Simulation summary

HgMg₄S₅ (No. 82)
functional: DFT-HSE06
V/N: 23.2 Å³/atom

BaNiSn₃ (No. 107)
functional: DFT-PBEsol
V/N: 24.8 Å³/atom

MoCo₃B₂ (No. 191)
functional: DFT-HSE06
calculated band-gap energy: 0.00 eV

Cu₂HPS₄ (No. 1)
functional: TASK
remark: doubtful
effective mass of electrons: 0.58 m0